DFT results

PET-OMat-S (machine-learned potential) gives Ru6Al5P [Immm] (remark: without LO-TO splitting) a top optical phonon of 363 cm-1.

PET-OMat-S (machine-learned potential) predicts that V₅MoSi₂ [P4̄m2, No. 115] (remark: without LO-TO splitting) has a top optical phonon of 348 cm-1.

DFT-PBEsol predicts that CoCu₆ [R3̄, No. 148] (remark: without LO-TO splitting) has a top optical phonon of 255 cm-1.

EAM (force field) gives Co₂Ni₇ [P3̄1m, No. 162] (remark: without LO-TO splitting) a top optical phonon of 278 cm-1.

PET-MAD-S 1.6 (machine-learned potential) gives Pb2Hg2ZnSe5 [I-4m2] (remark: without LO-TO splitting) a top optical phonon of 191 cm-1.

rigid-ion Morse (force field) predicts that Al₂Si₂O₇ [Fd3̄m, No. 227] (remark: without LO-TO splitting) has a top optical phonon of 1078 cm-1.

PET-MAD-S 1.6 (machine-learned potential) gives Sc₂ZnSb₄ [P4̄m2, No. 115] (remark: without LO-TO splitting) a top optical phonon of 193 cm-1.

MACE-MPA-0 (machine-learned potential) gives Lu₆CN₂ [C2/m, No. 12] (remark: without LO-TO splitting) a top optical phonon of 455 cm-1.

MACE-MPA-0 (machine-learned potential) gives Li₂AlGaSSe₃ [P1, No. 1] (remark: without LO-TO splitting) a top optical phonon of 383 cm-1.

DFT-r2SCAN gives MnPt₃Ni₄ [P4/mmm, No. 123] (remark: not the ground state; doubtful; without LO-TO splitting) a top optical phonon of 261 cm-1.

DFT-PBEsol predicts that Fe₃TlCd₂ [P4/mmm, No. 123] (remark: without LO-TO splitting) has a top optical phonon of 219 cm-1.

SevenNet-0 (machine-learned potential) gives Fe3PdPtNi7 [Pmmm] (remark: without LO-TO splitting) a top optical phonon of 270 cm-1.

MACE-MPA-0 (machine-learned potential) predicts that HfZrMoN₂ [Cm, No. 8] (remark: without LO-TO splitting) has a top optical phonon of 544 cm-1.

SevenNet-0 (machine-learned potential) predicts that Mn3NbFe2 [P4/mmm] (remark: doubtful: it relaxed to a cell whose proportions differ from the given one's by over 8%; without LO-TO splitting) has a top optical phonon of 257 cm-1.

PET-OMAD-S (machine-learned potential) gives TaTiW₂Si₄C₈ [Cm, No. 8] (remark: without LO-TO splitting) a top optical phonon of 791 cm-1.

rVV10 gives C₆H₈FNS₂ [P4₁, No. 76] (remark: without LO-TO splitting) a top optical phonon of 3298 cm-1.